Computed values

r²SCAN+rVV10 gives C$_{16}$H$_{12}$ [P2$_1$/c] a mean Bader basin volume (C) of 11.1 Å³ and a mean Bader basin volume (H) of 6.9 Å³.
r2SCAN gives La$_4$RhSi$_3$ [Pmm2] a mean Bader charge (La) of 1.24 e, a mean Bader charge (Rh) of -1.49 e and a mean Bader charge (Si) of -1.15 e.